Q: What does GGA-PBEsol give for the band of the Zn-O stretch of O bonded to Hf and three Zn (mixed with the motion of the slab's own bonds; one mode per cell) at the reacting site after the step HfCl4 → HfCl3* + Cl* on bare wurtzite ZnO(10-10) (1.3 nm² cell) (remark: such values missed their lab check in r2SCAN+rVV10; the product may have lower forms; less sure, as it couples to atoms that were held)?
A: The harmonic frequency is 438 1/cm.

Q: What does binary-encounter-Bethe (BEB) theory on G0W0 levels//ωB97X-D3(BJ) give for gaseous ZnEt2(NMe3) (name: diethyl(trimethylamine)zinc) (remark: not checked against measurements)?
A: The incident electron energy at maximum ionization cross section is 76 eV.